First-principles data

TiO2/SiO2 superlattice (rutile phase, (100) stacking), 1 and 1 cation planes in turn, stress-free, space group Cmmm, the ideal rutile cell's axes
functional: PBEsol
remark: the same calculation in r2SCAN+rVV10 missed its lab check; undoped rutile TiO2 comes out much too soft
soft-mode frequency ωs in the a direction: 253 cm⁻¹
soft-mode frequency along the b axis: 253 cm⁻¹
ω_soft (E ∥ c): 71 cm⁻¹
soft-mode fraction of the ionic dielectric constant along a: 0.57
relative weight of the soft mode in the phonon part of the permittivity (E ∥ b): 0.57
c-axis soft-mode contribution normalized to the c-axis ionic dielectric constant: 0.97

clean NiSi(010) (Pnma setting, b the shortest axis), surface Ni atom (bonded to H and 4 Si, and to Al of the adsorbate; 0.1 Å above the adsorbate-free surface's top heavy atom) beside reacted AlH3(NMe3) (split into C3H11AlN (on Ni and Si) and H (on Si)), coverage = 0.89/nm2
functional: PBEsol ΔSCF on r²SCAN+rVV10 geometries
remark: its lab check passed, but had no case like this; the thin slab distorts; the surface is metastable, as it has a lower form; other products may be lower
Ni 2p3/2 core-level shift with respect to the substrate line: -0.16 eV

Lu-doped tetragonal (P42/nmc) ZrO2 with Lu on 6.25% of cation sites and compensating vacancies on 1.56% of O sites, epitaxial constraint: polar phase (111), biaxial strain 0%, orientation of lowest energy for this phase, 1 SQS, Zr30Lu2O63
functional: r²SCAN+rVV10
remark: not checked against measurements
pseudocubic short-axis length: 5.089 Å
intermediate pseudocubic lattice constant: 5.098 Å
length of the longest pseudocubic cell edge: 5.197 Å

cubic AlRh (Pm-3m), O_i migration
functional: r²SCAN+rVV10 on rescaled r²SCAN geometries
remark: not checked against measurements
3D migration energy barrier Em without zero-point correction: 0.34 eV
ZPE-corrected 3D migration barrier (ZPE from r2SCAN): 0.33 eV

isolated neutral K–Se diatomic system, state: lowest found, energy reference: free atoms
functional: scalar-relativistic LDA
remark: not checked against measurements
interaction energy at a separation of 1.8 Å: 3.297 eV
interaction energy at a separation of 2 Å: 0.066 eV
interaction energy at a separation of 2.2 Å: -1.572 eV
interaction energy at a separation of 2.4 Å: -2.326 eV

isolated neutral Fe–Au diatomic system, vs. Ecm, classical scattering on the repulsive part of V(r), lowest state found
functional: scalar-relativistic CCSD(T)
remark: not checked against measurements
diffusion cross section at 100 eV: 4.42 Å²

polar orthorhombic (Pca21) ZrO2 with Ni on 3.12% of the cation sites and compensating vacancies on 1.56% of the O sites, stress-free, one quasi-random Zr31NiO63 cell, single domain, axis 1 the long one and 3 along the polarization as counted from fluorite
functional: r²SCAN
remark: not checked against measurements
d33 piezoelectric coefficient: -1.5 pm/V
d31 piezoelectric coefficient: -3.6 pm/V
d32 piezoelectric coefficient: -3.0 pm/V
d15 piezoelectric coefficient: -3.6 pm/V
d24 piezoelectric coefficient: 8.8 pm/V
clamped-film piezoelectric coefficient d33,f along c: -3.49 pm/V

amorphous Al2O3 surface at a coverage of 7.2 OH per nm², C atom (bonded to 2 H and 2 C) of intact adsorbed Si(nPr)Cl3, coverage = 0.90/nm2
functional: r²SCAN on r²SCAN+rVV10 geometries
remark: one small patch, and a learned potential made the glass; the surface is metastable, as it has a lower form; at best metastable, as a reacted form is lower; a bond of the surface opens
C Bader charge (ground state): 0.01 e
q_Bader(C) with the core hole (hole charge included): -1.07 e
Bader electron gain ΔN of the adsorbate in response to core ionization (overestimates the transferred charge): 0.07

alpha-quartz GeO2 (P3_121), W interstitial
functional: r²SCAN with HSE06 band edges
remark: a lower state may be missing; an unsure finite-size correction
ZPL (e⁻ capture at q = +4): 3.31 eV
Franck–Condon relaxation energy on electron trapping by the +4 charge state: 1.07 eV
PL FWHM (300 K, electron capture, initial charge +4): 0.63 eV

ligand-exchange pathway from RuCl2(CO)3 + AlH3 to RuHCl(CO)3 + AlH2Cl in the gas phase
functional: transition-state theory with Eckart tunneling on CCSD(T)//ωB97X-D3(BJ)
remark: not checked against measurements; in ωB97M-V at 300 °C it's limited by collisions, so only an upper bound; overstated, as the saddle lies below the reactants; the pair may be trapped as a complex; its basis overbinds saddles with such heavy atoms, so the barrier is probably too low
common logarithm of the high-pressure limiting rate coefficient in cm³ molecule⁻¹ s⁻¹ at 100 °C: -9.4
common logarithm of the high-pressure limiting rate coefficient in cm³ molecule⁻¹ s⁻¹ at 200 °C: -9.3
common logarithm of the high-pressure limiting rate coefficient in cm³ molecule⁻¹ s⁻¹ at 300 °C: -9.3
common logarithm of the high-pressure limiting rate coefficient in cm³ molecule⁻¹ s⁻¹ at 400 °C: -9.2

reaction of an adsorbed hydrogen atom with Pt(CH3)* to yield CH4* and an adsorbed platinum atom on the Si-terminated PtSi(011) facet (unit cell with b < a < c)
functional: optB88-vdW//rev-vdW-DF2
remark: this method puts whole depositions too far uphill
ΔE_rxn (species adsorbed separately): 0.50 eV

copper interstitial in amorphous La2Si2O7, charge state q = 0, lowest-energy site per supercell, averaged over supercells
functional: PBEsol on r²SCAN geometries
remark: not checked against measurements; a learned potential made the glass; charge or spin leaves the guest in some cells
solution energy with bulk copper as the reference state: 2.44 eV
solution energy relative to a free Cu atom: -1.64 eV